CuAlI4 [I-4] | PBEsol | electron effective mass: 0.35 m0
NaAgTe [P63/mmc] | PBEsol (remark: doubtful: the gap is so narrow that the bands may be inverted) | electron effective mass: 0.03 m0
orthorhombic GaAl4P2As3 [Imm2, No. 44] | vdW-DF-cx (remark: doubtful) | electron effective mass: 0.37 m0
CoSnCl4F2 [P-1] | r2SCAN (remark: doubtful) | electron effective mass: 3.66 m0